Calculated properties

crystal  system  functional  remark  result
Ag in fcc Cu: grain-boundary diffusion, Σ9 (221)[1-10] symmetric tilt  -  DFT-PBEsol  the same calculation in r2SCAN missed its lab check  energy of the substitutional Ag above the most stable state of Ag there 0.00 eV; energy of the pair of substitutional Ag and a vacancy on Cu sites above the most stable state of Ag there 0.13 eV; energy of the Ag interstitial or interstitialcy above the most stable state of Ag there 0.88 eV
indium zinc oxide (amorphous, 1 In per 1 Zn)  O atom (bonded to 4 In at 2.15 to 2.27 Å), defect-free, quenched sample 2  HSE06 on r2SCAN geometries  such values missed their lab check; a learned potential made the glass  quadrupole coupling C_Q of ¹⁷O 3.06 MHz